According to r²SCAN+U+rVV10, scacchite (MnCl2) has a net magnetic moment of 0.00 μB/atom. According to r²SCAN+U, monoclinic FeMnCu2Y4O10 (Pm) has a volume of 13.8 Å³/atom. At the r2SCAN level, cubic SnCa2 shows a shear modulus of 23 GPa and a Young's modulus of 57 GPa. At the r²SCAN+U+rVV10 level, orthorhombic TiAsO3 (Pmm2) shows a density of 4.60 g/cm³, an energy above competing phases of 163 meV/atom and a states at Fermi level of 0.06 per eV per atom. According to r2SCAN, cubic MoCo3Zn2S8 (P-43m) has a formation energy of -0.70 eV/atom. According to r²SCAN+rVV10, the (011) surface plane of orthorhombic TlKBr4 (P212121) has a surface energy of 0.19 J/m2. At the r²SCAN+U level, triclinic W4Fe2Mn7CoLi2O24 (P1) shows a volume of 11.0 Å³/atom. According to r²SCAN+rVV10, monoclinic Zn3CrP4 (P21/c) (remark: the magnetic order is undecided) has a largest atomic moment of 2.59 μB, a magnetisation of 0.25 T, a size of the spin polarisation at Fermi level of 16 % and a lead of parallel spins over the best other order of -1 meV per magnetic atom. At the r2SCAN level, orthorhombic RuNaKO4 (Pnna) shows a formation energy of -1.50 eV/atom. According to r2SCAN, tetragonal Ir2CoMn (P4/mmm) has a volume of 13.2 Å³/atom. At the r2SCAN level, ScZr2O3 (P-62m) shows a formation energy of -2.91 eV/atom. At the r²SCAN+U level, FeCrTi2Si2O10 (C2) shows a volume of 11.3 Å³/atom. At the r2SCAN level, triclinic MoNbZrN5 (P-1) (treated as non-magnetic) shows a density of 5.47 g/cm³ and a cohesive energy of 6.14 eV/atom. According to r²SCAN+rVV10, monoclinic TeSe2 (C2) has a shear modulus of 13 GPa and a Young's modulus of 34 GPa. At the PET-MAD, harmonic, on a structure that the potential relaxed and DFT didn't level, trigonal Mg2Y2O5 (P-3m1) shows a lowest optical phonon at Γ (negative if imaginary) by a learned potential of 105 cm⁻¹, a highest phonon at Γ without the LO shift by a learned potential of 582 cm⁻¹, a lowest phonon among the waves that double the cell (negative if imaginary) by a learned potential of 69 cm⁻¹, a most imaginary phonon (negative, or 0 if there is none) by a learned potential of 0 cm⁻¹, a top of the phonon spectrum by a learned potential of 655 cm⁻¹ and a mean phonon frequency by a learned potential of 351 cm⁻¹. According to r²SCAN+rVV10, hexagonal MnBiO3 (P63cm) has a volume of 13.2 Å³/atom.